DFT results

crystal; case; functional; remark; lowest segregation energy, referenced to a substitutional site in bulk NiSi (negative values favour segregation) [eV]
Cl substituting for Ni at the coincidence interface of Pnma NiSi(010) with two sheets of graphene; one solute atom per 1.13 nm², matched at 4:21 surface cells, rotated by 12.6°, graphene strained by 2.4% and 1%; r²SCAN+rVV10; "not checked against measurements; an idealized interface, with no sites tried inside the graphene; the solute relaxes over 1 Å off that site"; -5.73